Calculated properties

crystal  system  method  remark  result
gaseous ZrO(OH)  name: hydroxooxozirconium  ωB97X-D3(BJ)  -  Hirshfeld charge of the zirconium atom 0.69 e; Hirshfeld charge of the monatomic O ligand on the Zr center -0.48 e; Hirshfeld (stockholder) charge of coordinated OH -0.21 e; unpaired spin population on zirconium from Hirshfeld analysis 0.99; Hirshfeld spin density on the terminal O of the central Zr atom 0.00; Hirshfeld spin population on the hydroxo ligand 0.01
uncovered Mo(110) surface  reaction F* + SiMe3* → SiMe3F (ligand's removal by a reducing agent's fragment; following SiMe3F → SiMe3* + F*; the grafted Si is bonded to three Mo of the surface), 1.12 nm² cell  transition-state theory on r²SCAN+rVV10  not checked against measurements  lg(k/s⁻¹) at 100 °C -6.0; lg(k/s⁻¹) at 200 °C -2.1; lg(k/s⁻¹) at 300 °C 0.4; lg(k/s⁻¹) at 400 °C 2.2
Ge(100)-2×1 with the dangling bond of every dimer atom saturated by one Cl  etch step (*Ge)2(*GeCl)GeCl + H2O(g) + H2O(g) → (*Ge)2(*GeCl)Ge(OH) + HCl(g) + H2O(g) (H2O replacing Cl, with a second H2O as the proton's relay), 1.28 nm² cell  HSE06-D3(BJ)//r²SCAN+rVV10 with a CCSD(T) cluster correction  r2SCAN+rVV10 missed its lab check on barriers; a higher saddle may lie on the way; a lower path may exist; the saddle may be that of another motion  Ea (from the adsorbed state) 1.02 eV; ΔETS vs. isolated reactants 0.12 eV; back-reaction barrier from an intermediate 0.17 eV; overall activation energy (maximum energy rise from any state to any later state, desorption included) 1.45 eV
pristine ruthenium (0001) substrate  C atom (in C2H5N; bonded to 2 H and N, and to Ru of the surface) of the adsorbed product of the step NMe2* → MeN=CH2* + H* (earlier: NMe2 is adsorbed alone), coverage 0.99 per nm²  r²SCAN on r²SCAN+rVV10 geometries  the product may have lower forms  Bader charge on C in the ground state 0.18 e; QTAIM charge of C in the presence of the core hole, including the hole's charge -0.72 e; core-hole-induced increase in the adsorbate's Bader electron count (overestimates CT) 0.78
clean (111) surface of copper  HfI4 adsorbed on a full inhibitor layer of ethanol (bound by EtOH → C2H5O* + ½ H2; 4.7 per nm²), 1.48 nm² cell  transition-state theory on optB88-vdW//r²SCAN+rVV10  not checked against measurements; with estimated vibrations  log10 k_des (k_des in s⁻¹) for desorption of the intact molecule at 150 °C 11.7; log10 k_des (k_des in s⁻¹) for desorption of the intact molecule at 250 °C 12.9
dissociative electron attachment to gas-phase SF2Br yielding SFBr⁻ + F  -  ωB97M-V//ωB97X-D3(BJ)  not checked against measurements  thermodynamic energy threshold E_thr at 0 K 0.21 eV
tetragonal (P42/nmc) ZrO2 with Mo on 6.25% of the cation sites and compensating vacancies on 3.12% of the cation sites  stress-free, one quasi-random Zr29Mo2O64 cell  DFT (PBEsol)  not checked against measurements; the tetragonal cell is distorted, and is tetragonal only on average  orientationally averaged ε∞ 5.64
Co(CO)3(NO)* on Si-terminated CoSi2(111)  -  detailed balance with unit sticking on r²SCAN+rVV10//rev-vdW-DF2  the same calculation in rev-vdW-DF2 missed its lab check on binding energies  log10(k_des/s⁻¹) at 200 °C 12.4; log10(k_des/s⁻¹) at 300 °C 13.1; log10(k_des/s⁻¹) at 400 °C 13.5